Simulation summary

Within DFT (LDA), GeSb2Te4 (space group I-4m2) is found to have an atomic volume of 30.5 Å^3/atom.
Within AM05, CoNiSnSi (space group #99) (ε_biax = -1% in the (001) plane) is found to have an average Fermi velocity of 3.388 10⁵ m/s, a strain energy per atom of 1.174 meV atom⁻¹ and an average of the two in-plane principal stresses (tension taken as positive) of -1.111 GPa.